r2SCAN+D3(BJ) gives a (0001)-oriented hexagonal TaRh3 surface (space group P6_3/mmc, no. 194) (13.3-Å-thick slab) a density of states within about 0.2 eV of the Fermi level of 0.831 states/eV per atom.